Computed values

[vdW-DF3-opt2] D022 TaAl3 (I4/mmm), Be substituting for Al (site 1 of 2), 3.7% Be: near-Fermi-level density of states (DOS, window half-width ≈ 0.4 eV) = 0.208 states/eV per atom
[M06-SX] trigonal Ag2BaIn2Mg (P-3m1, trigonal): near-Fermi-level density of states (DOS, window half-width ≈ 0.4 eV) = 0.373 states/eV per atom
[MS0] monoclinic K3Sb2 (C2/c, monoclinic), K-site Sr (Sr_K) (14-fold site), 1-in-18 replacement (remark: doubtful: the average over energy may be far from the value at the Fermi level itself, and can even change the other way): near-Fermi-level density of states (DOS, window half-width ≈ 0.4 eV) = 0.630 states/eV per atom
[r2SCAN meta-GGA] Mg3TiCo4 (P4/mmm): near-Fermi-level density of states (DOS, window half-width ≈ 0.4 eV) = 0.820 states/eV per atom
[rev-vdW-DF2] MgRuAs (Pnma): near-Fermi-level density of states (DOS, window half-width ≈ 0.4 eV) = 0.446 states/eV per atom
[HSE06+D3(BJ)] trigonal Pt3S4Se4Ta (P3m1, trigonal): near-Fermi-level density of states (DOS, window half-width ≈ 0.4 eV) = 0.159 states/eV per atom
[BEEF-vdW] HfTiMoSi6 (P2), neutral Mo-on-Hf antisite, 36-atom cell: near-Fermi-level density of states (DOS, window half-width ≈ 0.4 eV) = 0.308 states/eV per atom
[HSE06+D3(BJ)] monoclinic MoReS3Te (Pm, monoclinic), S-site P (P_S) (site 1 of 3), x_P = 8.33% (remark: doubtful: the cells may differ in a second way, such as a distortion that only some of them made, so their differences needn't come from the stated change): near-Fermi-level density of states (DOS, window half-width ≈ 0.4 eV) = 0.201 states/eV per atom